With HISS, we obtain for a regular O atom near the interface of amorphous HfO2 on amorphous In3GaZn2O8 (4.0 Å into the amorphous In3GaZn2O8 from interface 1, total charge +1, reaction: O-H → H on another O, sought towards the channel's middle) (remark: one path at one site in one model; the products have a lower arrangement; not checked against measurements) a reverse barrier of 0.50 eV and a reaction energy (final less initial state) of -0.22 eV.

Calculations on the etch step (*Si)2(*SiH)SiF + HF(g) + H2O(g) → (*Si)(*SiH)SiF2 + *SiH + H2O(g) (HF breaking the Si-Si back bond, with H2O as the proton's relay) on Si(100)-(2×1) slab fully H-capped at the dimers, one H per dimer atom (1.18 nm² cell) with ωB97M-V//r2SCAN+rVV10 (remark: r2SCAN+rVV10 missed its lab check on barriers; a higher saddle may lie on the way; the saddle covers only a later part of the step; the saddle covers only part of the step) yield a reverse barrier (from the adsorbed products) of 1.85 eV.

Calculations on the reaction O-H* + SiMe2(NMe2)2 → O-SiMe2(NMe2)* + HNMe2 (first ligand exchange) on silanol-terminated SiO2(101) in the α-cristobalite structure, αOH = 4.9 OH/nm² (single silanols only) (1.63 nm² cell) with HSE06-D3(BJ)//r2SCAN+rVV10 (remark: r2SCAN+rVV10 missed its lab check on barriers; a higher saddle may lie on the way; the by-product is still bonded) yield a reverse barrier (from the adsorbed products) of 0.01 eV.

Calculations on a near-interface Si dangling bond backed by three C, SiO2 on 4H-SiC(1-100) (0.3 Å into the 4H-SiC from interface 2, total charge 0, reaction: Si• + H2 → Si-H + H) with r2SCAN+rVV10 (remark: one path at one site in one model; the end was held apart, and is no minimum; a doubtful saddle; no saddle lies above both ends; the same calculation in HSE06 missed its lab check) yield a reverse barrier of 0.00 eV.